PtSnO4 in C2/m by r2SCAN+rVV10 => hole DOS effective mass 4.6 m0, effective density of states for holes at T = 300 K 2.5e+20 cm^-3, valence-band separation E_v1 − E_v2 0.25 eV